DFT results

According to DFT (PBEsol), NiCoMo₂Si₂ (space group F-43m) has an electronic density of states near the Fermi level (within about 0.4 eV) of 1.178 states/eV per atom.
According to DFT (LDA), Na₂K₂PoSe (space group P4/nmm) has an elastic stiffness constant C13 of 17.53 GPa, an elastic stiffness constant C33 of 36.34 GPa, an elastic stiffness constant C44 of 10.47 GPa, a VRH Poisson's ratio of 0.284, a longitudinal sound speed in the polycrystalline material of 3.187 km/s and a speed of sound (shear waves, polycrystal) of 1.749 km/s.
According to DFT (PBEsol), VAgF₆ (space group R-3) (remark: doubtful) has a hole effective mass mh* harmonically averaged over directions of 1.711 m₀.
According to DFT (LDA), Ga₂In (space group I4/mmm) (+1% uniaxial strain along [100]) (remark: doubtful: the k-mesh, or the interpolation on it, may be too coarse) has an electronic density of states near the Fermi level (within about 0.2 eV) of 0.381 states/eV per atom and a mean Fermi velocity ⟨vF⟩ of 11.52 10⁵ m/s.